Crystal, Symmetry, Case, Method, Remark, Ionisation energy [eV]
TlOCl, -, "sulfur at the chlorine position (S_{Cl}) in a sheet, on 1 of 8 sublattice sites", r2SCAN+rVV10, doubtful, 7.50
HfZr3S8, #10, "nanosheet, 2 layers thick", DFT (PBEsol), -, 6.44
Ga5N2P2As, #44, "(1 0 0) slab, 7.3 Å thick film", r2SCAN meta-GGA, -, 4.81
Cd5S3Te2, #44, "(1 0 0) slab, 6.5 Å thick film", HISS, -, 6.45